Computed values

Compound & Space group & System & Method & Remark & Result & lab value \\
\hline
AlBNP & Pmc2$_{1}$ & - & HSE & - & calculated widest gap near the Fermi level 1.584 eV; calculated gap between filled and empty levels 1.584 eV & - \\
SiO2 & C2/m & - & GGA-PBEsol & - & shear modulus (Hill average) 147.5 GPa; Young's modulus (Hill average) 366.8 GPa; Poisson's ratio (Hill average) 0.243; longitudinal speed of sound in a polycrystal 10.43 km/s; transverse speed of sound in a polycrystal 6.076 km/s; elastic Debye temperature 990.2 K & SiO2 (amorphous): Poisson's ratio 0.17 (glass), longitudinal speed of sound 5.95 km/s (isotropic glass), transverse speed of sound 3.76 km/s; SiO2 (amorphous, fused quartz): Debye temperature 496 K (from elastic constants, ultrasonic); SiO2 (amorphous, fused silica): shear modulus 31.2 GPa (listed as c44 of the isotropic solid); SiO2 (amorphous, vitreous): Young's modulus 73 GPa (298 K) \\
Nb$_{3}$Ti$_{5}$C$_{2}$N$_{6}$ & Pm & tin dopant on a niobium site (next to 1 C and 5 N), 1 of 6 replaced & r2SCAN+SOC & - & density of states within about 0.4 eV of the Fermi level 0.406 states/eV per atom & - \\
Sc$_{8}$As$_{3}$Te$_{3}$Se & R$\bar{3}$m & neutral hydrogen in an interstitial position, 30-atom cell, chemical potentials of the pure elements & HSE & doubtful: it includes the strain energy of another functional's geometry & formation energy -0.56 eV & - \\
VInSe$_{2}$ & P$\bar{6}$m2 & (11$\bar{2}$0) face, thickness t = 8.2 Å & PET-OMAD-S (machine-learned potential) & - & surface energy 0.91 J/m2 & - \\
FeTa$_{5}$ & P4/mmm & (110) face, thickness t = 9.0 Å & r²SCAN & doubtful & work function 4.67 eV & - \\
Pu & Fddd & (010) face, thickness t = 4.1 Å & optB86b-vdW & - & density of states within about 0.2 eV of the Fermi level 3.776 states/eV per atom & - \\
Al$_{2}$LaBaGe$_{2}$ & P$\bar{3}$m1 & (11$\bar{2}$0) face, thickness t = 8.6 Å & r²SCAN & - & work function 3.58 eV & - \\